According to DFT-PBE, Ba2CaWO6 (C2/m) has a crystallographic density Dx of 6.51 g/cm3, an energy relative to competing phases of -59 meV/atom and a cohesive energy of the solid of 6.09 eV per atom.

According to DFT-PBE, ZnCuLaP₂ (P2₁/m) has a crystallographic density Dx of 5.63 g/cm3, an energy relative to competing phases of -36 meV/atom, a cohesive energy of the solid of 3.97 eV per atom and a density of states at the Fermi energy of 0.01 per eV per atom.

At the a study of an altermagnet's splitting in HSE06 (with r2SCAN's k-mesh correction) level, GeRuO4 (I41md) (remark: from a coarse k-mesh) shows a mean altermagnetic spin-splitting energy calculated with the HSE06 hybrid functional of 0.096 eV.

According to a test of r2SCAN+rVV10's magnetic order (no splitting calculated), KOsO2F2 (P4/mbm) has a mean altermagnetic spin-splitting energy calculated with the HSE06 hybrid functional of 0.000 eV.

According to DFT (r2SCAN), Li8Fe3N6 (Ibam) has a formation enthalpy of -0.49 eV per atom.

According to DFT (r2SCAN), ThClF₃ (C2/m) has a r2SCAN high-frequency relative permittivity of 2.60.

According to DFT (r2SCAN), Cu₂CeSi₂ (I4/mmm) has a largest atom-resolved magnetic moment of 0.80 μ_B, a magnetic polarization J of 0.00 T, an absolute DOS spin polarization at EF of 0.0 % and a FM stabilisation energy against the most favourable competing order of -7 meV per magnetic atom. Measurements on Cu2CeSi2 (I4/mmm) find an ordered moment of 0.1 μB (ThCr2Si2 type, for Ce, A-type, slight Si excess, spin-density wave, approximate).

According to DFT (r2SCAN), MgS (F4̄3m) has a calculated direct gap Eg^dir of 4.12 eV.

According to r2SCAN+rVV10, Li2BeGeO4 (P21/c) has a V/N of 9.4 Å³/atom.

At the r2SCAN+U+rVV10 level, MoFeBr₂Cl₄ (C2/c) shows a crystallographic density Dx of 3.71 g/cm3 and an energy relative to competing phases of 3 meV/atom.

At the r2SCAN+U level, Rh₂MnCoO₆ (R3) shows a B0 of 190 GPa.

According to r2SCAN+U, VTi₂NaO₆ (C2/m) has a formation enthalpy of -2.92 eV per atom.